one Au atom on free-standing monolayer h-BN with a four-atom hole (one B and its three neighbours), at the transition state for passing through by r²SCAN+rVV10 => distance from the sheet's mid-plane 0.78 Å, Bader charge of Au -0.64 e, Hirshfeld moment of Au 0.44 μB, net spin moment 1 μB, shortest Au-B distance 2.06 Å, deformation energy of the sheet 1.33 eV
a 2-atom Ta cluster on Ru(0001), lowest form found, unreacted with the surface by RPBE (remark: the same calculation in r2SCAN+rVV10 missed its lab check) => binding energy per atom against isolated adatoms (positive if bound) -0.09 eV, energy to detach one atom as an isolated adatom -0.18 eV, energy per atom relative to the bulk metal 0.35 eV, binding energy per atom against free atoms (positive if bound) 7.12 eV
the gas-phase dissociative electron attachment e⁻ + SiH2(py) → SiH2⁻ + pyridine, py: pyridine by PBE0-D3(BJ)//ωB97X-D3(BJ) (remark: not checked against measurements) => thermochemical threshold energy at 0 K 0.21 eV
iridium(III) iodide (Fddd, orthorhombic) by rev-vdW-DF2 => volume 33 Å³/atom
B-Ta2O5 (C2/c), Re on Ta's site by DD-RSH-CAM (remark: spin-orbit coupling matters here, and is left out; less sure for a partly filled d or f shell) => transition level above valence band (+2/+1) 2.85 eV, transition level below conduction band (+2/+1) 2.81 eV
germania (P4_2/mnm, tetragonal), glide by [001] on the (110) slip plane, cut between adjacent atomic planes with a spacing of 0.70 Å by PBEsol on r²SCAN geometries (remark: not checked against measurements) => unstable stacking fault energy (also relaxed sideways) 1865 mJ/m²
interstitial oxygen in an a-HfO2 stack contacted on both sides by TiN(001) electrodes, d = 1.9 Å from the electrode's outermost plane, interface 2, 8.6×10¹³ cm^-2 by PBEsol (remark: one site in one model; the defect moves or rebonds away from this site; includes a wider rearrangement of the stack; not checked against measurements) => formation energy at the electrode's Fermi level (against O2 molecules) -4.30 eV
P in place of one Si atom in the top plane of the Si-terminated hexagonal MoSi2(10-11) surface by RPBE on rescaled rev-vdW-DF2 geometries (remark: the same calculation in rev-vdW-DF2 missed its lab check on pure metals) => substitution energy (P taken from gaseous PH3 minus 3/2 H2, Si returned to solid Si) -0.58 eV, segregation energy (from the like site 4.5 Å deep, negative if this site is favored) -1.02 eV
perovskite BaTiO3 with 1 Ti replaced by Ge in a supercell of 8 formula units, space group R3m, zero stress, pseudocubic axes with a ≤ b ≤ c by LDA (remark: not checked against measurements; includes local shifts around the defects) => mean polar displacement of Ti along a 0.054 Å, mean polar displacement of Ti along b 0.054 Å, mean polar displacement of Ti along c 0.054 Å
fluorinated monoclinic HfO2(-111), with 18.3 F per nm², reaction Hf(OCH3)2* + 2 F* → Hf vacancy + HfF2(OCH3)2(g) at a top Hf atom (originally bonded to already come out onto the surface, 6.3 Å from its site, and has 6 F), in a rebuilt form of the surface, 1.31 nm² cell by ωB97M-V//r²SCAN+rVV10 (remark: not checked against measurements; includes a rearrangement of the surface; the surface has many rebuilt forms, and lower ones may exist; the surface is metastable, as it has a lower form) => desorption energy of the etch product 3.51 eV
Cl-substituted a-Al2O3 (initially bare, 0.9 O nm⁻² replaced, 2 Cl for each), 1.11 nm² surface cell by HSE06//r²SCAN+rVV10 (remark: a rebuilt layer, which a real surface needn't reach; one patch of a glass that a learned potential made) => highest occupied level of the slab's upper half (relative to vacuum) -8.57 eV, lowest unoccupied level of the slab's upper half (relative to vacuum) -3.25 eV
IGZO (P2/m, monoclinic), vacancy–Al defect pair (V_O–Al_Ga), ordered-cation cell, O site, neighbours 2 Ga + 2 Zn, d_avg = 1.99 Å, M = 1 μB (q = +1), M = 0 μB (q = 0), metastable at q = +1 by HSE06 + one-dimensional multiphonon theory (remark: one charge is never the lowest (negative U); the pair isn't bound at some charges; other routes probably dominate; such values missed their lab check badly, and real capture can be far faster) => direct multiphonon capture cross-section at 300 K (hole capture at charge 0) 8.1e-19 cm², direct multiphonon capture cross-section at 150 K (hole capture at charge 0) 2e-19 cm², direct multiphonon capture cross-section at 450 K (hole capture at charge 0) 2.2e-18 cm², direct multiphonon capture coefficient at 300 K (hole capture at charge 0) 6.6e-12 cm³/s, activation energy of the capture cross-section near 300 K (hole capture at charge 0) 0.06 eV
OH-covered Cu2O(100) (5.6 bridging OH per nm²), a model for native Cu oxide, reaction Hf(NMe2)4 → Hf(NMe2)3* + NMe2* (Hf(NMe2)4 = tetrakis(dimethylamido)hafnium) at a full inhibitor layer of acetic acid (bound by AcOH + OH* → C2H3O2* + H2O; 5.6 per nm²), 1.43 nm² supercell by HSE06-D3(BJ)//r²SCAN+rVV10 (remark: not checked against measurements; a surface atom is drawn up, over an unknown barrier; in the adsorbed product the ligand only bridges to the surface; its electronic state is in doubt) => reaction energy (from the separated reactants to the adsorbed products) 2.45 eV
SrPtSi (P213), r2SCAN structure by r²SCAN with spin–orbit coupling => product ρλ of resistivity and mean free path (constant mean free path) 42.5 ×10⁻¹⁶ Ω m²
free-standing (100) slab of monoclinic (P21/c) ZrO2 with 6 cation layers, 1 NH3 adsorbed on each surface per 28 Å² cell by LDA on r²SCAN+rVV10 geometries (remark: not checked against measurements; sensitive to the arrangement of H) => magnitude of the difference between its faces' vacuum levels 0.00 eV
polar o-HfO2 with 18.8% of the cations replaced by Sn, stress-free cell, one SQS of composition Hf26Sn6O64, uniform +P to -P reversal, polar ↔ spacer layers by HSE06 on r²SCAN+rVV10 geometries => calculated band gap (at the transition state) 5.6 eV